Simulation summary

1. Ga3AlP3As in Cm: r2SCAN+rVV10 theoretical band gap 1.68 eV